Simulation summary

Formula & Case & Method & Remark & Result \\
\hline
amorphous Zr2Al2O7 & reaction Zr-O + H2O → Zr-OH + H-O of one molecule with one Zr-O bond, at one 2.06 Å bond picked as typical, with the attacked Zr bonded to 8 O, and the leaving O to 3 Zr at angles of 111° and 121° to the bond & PBE0-D3(BJ) on r2SCAN+rVV10 geometries & barely checked against measurements; a learned potential made the glass; other bonds change too; probably about 0.2 eV too low, to judge by coupled cluster on molecules; the search is unsure in glasses with a metal; the highest of 2 saddles; the attacked bond doesn't fully break; a higher saddle may lie on the way & E(TS) − E(free molecule) − E(empty glass) 1.97 eV \\
cation-codoped polar orthorhombic HfO2 containing La (6.25% of cation sites) and Ta (6.25% of cation sites) & at zero stress, single quasirandom Hf28La2Ta2O64 supercell without domain walls, tensor axes: 1 long axis, 3 along P (P = 0 in fluorite) & r2SCAN+rVV10 & - & electronic (clamped-ion) part of the piezoelectric coefficient e33 0.62 C m⁻²; e33 − e33^(0), with e33^(0) the clamped-ion term -2.21 C m⁻²; clamped-ion elastic constant C33 444 GPa \\
freestanding (010)-oriented Hf0.5Zr0.5O2 thin film 6 cation layers thick, cut from the ferroelectric orthorhombic Pca2_1 phase & c-axis polarization, alternating hafnium and zirconium planes, HF uptake of 2 per 27 Å² per side & PBEsol on r2SCAN+rVV10 geometries & not checked against measurements; sensitive to the arrangement of H & vacuum-level difference ΔE_vac between the two sides (absolute value) 0.00 eV \\
the gas-phase reaction AlHMe2 → AlMe2 + H & - & a collision-limit estimate on ωB97M(2)//PBE0-D3(BJ) & not checked against measurements & common logarithm of an upper bound on the high-pressure-limit rate constant in s⁻¹ at 200 °C -23.1; common logarithm of an upper bound on the high-pressure-limit rate constant in s⁻¹ at 300 °C -16.2; common logarithm of an upper bound on the high-pressure-limit rate constant in s⁻¹ at 400 °C -11.4 \\
wz-Al0.75Sc0.25N with a cation-site B concentration of 8.33% & (0001) film, biaxial strain ε = 0%, one quasi-random cation arrangement in an Al32Sc12B4N48 cell & LDA & not checked against measurements & longitudinal acoustic velocity along c (open circuit) 9.07 km s⁻¹ \\
non-crystalline Ga-Zn oxide of metal composition Ga:Zn = 2:1 & Ga atom (neighbours O at 1.82, 1.95, 1.96, 2.01 and 2.10 Å; nearest metal Ga at 3.00 Å; 5.12 Å from the defect) at an O vacancy (charge +1; the missing O was bonded to 3 Ga; nearest metals Ga at 1.7 Å, Ga at 2.4 Å, Zn at 3.3 Å, Zn at 3.4 Å and Ga at 3.5 Å) & HSE06 on r2SCAN geometries & not checked against measurements; a learned potential made the glass; this method's Ga and In couplings were 30 to 70% too small in two measured radicals; the isotropic part lacks core polarization; this form is never the stable one in HSE06 & A_iso(⁶⁹Ga) 17.7 MHz; smallest-magnitude principal value of the ⁶⁹Ga hyperfine tensor 17.1 MHz; principal ⁶⁹Ga HFCC (middle in magnitude) 17.1 MHz; ⁶⁹Ga hyperfine tensor eigenvalue of greatest magnitude 18.8 MHz \\
one Ag atom replacing one Si atom 4.6 Å under the Si-terminated (111) face of NiSi2 & - & r2SCAN+rVV10 on rescaled rev-vdW-DF2 geometries & the same calculation in rev-vdW-DF2 missed its lab check on pure metals & substitution energy E_sub (Ag on the Si site, elemental solid reference states) 0.70 eV \\
*MoO(OH) → *MoO + *OH on the Si-terminated (110) facet of Mo3Si & - & harmonic transition-state theory on r2SCAN+rVV10//rev-vdW-DF2 & the same calculation in rev-vdW-DF2 missed its lab check on barriers & log10 of the rate constant of the forward reaction in s⁻¹ at 200 °C 4.5; log10 of the rate constant of the forward reaction in s⁻¹ at 300 °C 6.1; log10 of the rate constant of the forward reaction in s⁻¹ at 400 °C 7.2; base-10 logarithm of the per-site reverse rate constant in s⁻¹ at 300 °C and unit coverages 9.5 \\
wurtzite AlN with Lu on 33.3% of the cation sites & (0001) film at -3% biaxial strain, one quasi-random Al32Lu16N48 cell, uniform polarization reversal through the layered hexagonal structure & HSE06 on r2SCAN+rVV10 geometries & - & theoretical Eg (at the transition state) 3.34 eV \\
clean Ru(10-10) surface after uptake of 8.7 O atoms/nm² & reaction 1/2 O2(g) → O(surface), 0.92 nm² surface cell & RPBE//r2SCAN+rVV10 & r2SCAN+rVV10 missed its lab check; r2SCAN+rVV10's magnetism here may be an artefact & mean ΔE_rxn from zero up to this coverage -2.26 eV; average reaction energy from 6.5 per nm² to this coverage -2.13 eV \\
CF3 adsorbed on the clean α-Al2O3(0001) surface & 0.73 intact molecules per nm² & rev-vdW-DF2//r2SCAN+rVV10 & not checked against measurements & energy of adsorption, negative when adsorption is favorable -0.31 eV \\
Me2AlCl on germanium(100)-(2×1) with one Cl atom on each dimer atom & coverage 0.78 per nm², reacted: split into AlCH3Cl2 (with Cl from the surface, on Cl) and CH3 (on Ge), 1 Al-C bond opened & ωB97M-V//r2SCAN+rVV10 & not checked against measurements; counts from the monomer, though the vapour can be largely dimers; other products may be lower & reactive chemisorption energy, gas-phase reference (negative = exothermic) -1.88 eV \\
hydrolytic Si–N scission mediated by aqueous NH3 in a Si(NHSiH3)2F-NHSiH3 cluster representing silicon nitride & with 3 extra explicit water molecules and 1 M etchant, via an associative route & LC-ωPBE-D3(BJ)/SMD//B3LYP-D4 & this method missed its lab check; a lower path may exist; ωB97M-V's Si-N barriers are far below those from measured etch rates & Gibbs free energy of activation ΔG‡ at 25 °C for the greatest climb from the reactants or any previously reached minimum 52.5 kJ/mol; decadic logarithm of the Eyring–Polanyi rate per bond in s⁻¹ at 25 °C with etchant at 1 mol dm⁻³ 3.6 \\
N2H4* + I* → NH2NH* + HI* step on the (110) surface of Mo & - & rev-vdW-DF2 & - & stretched N-H bond length in the TS geometry (bond breaking) 2.35 Å; length of the forming H-I bond in the transition state 1.77 Å; transition-state imaginary-mode wavenumber with immobile slab atoms, sign dropped 255 cm-1; net Bader charge on the adsorbate in the activated complex -0.60 e; ΔE_ZPE‡ for the forward reaction -0.24 eV \\
Au/1H-WS2 free-standing monolayer with a four-S vacancy cluster made of two adjacent empty columns (one Au atom) & - & rev-vdW-DF2 on r2SCAN+rVV10 geometries & the same calculation in r2SCAN+rVV10 missed its lab check; a lower state that displaces an atom of the sheet isn't counted & maximum binding energy over all sites, relative to the free atom (positive = bound) 3.02 eV; most favourable site energy, adatom on the perfect sheet taken as zero -2.20 eV \\
single W atom adsorbed on Rh(111) & - & transition-state theory on r2SCAN+rVV10 with PBEsol's prefactor & this method missed its lab check on barriers; the slab's magnetism may be an artefact & jump rate per path along the easiest diffusion direction at 25 °C 42000 s⁻¹; jump rate per path along the easiest diffusion direction at 100 °C 1.6e+06 s⁻¹; jump rate per path along the easiest diffusion direction at 250 °C 9.7e+07 s⁻¹; jump rate per path along the easiest diffusion direction at 400 °C 9.6e+08 s⁻¹ \\